Calculated properties

DFT (r2SCAN) gives Ti5LiO8 (C2/m, monoclinic) (remark: the magnetic order is undecided) a magnetization M of 0.1 μB/atom.
DFT-PBEsol gives CsBC7 (P63/mmc) a magnetization M of 0.0 μB/atom.
DFT (r2SCAN) predicts that Ta26CsS4 (P4/mmm, tetragonal) has a magnetization M of 0.0 μB/atom.
DFT (r2SCAN) predicts that RuTlTeO6 (P-31c, trigonal) has a magnetization M of 0.0 μB/atom.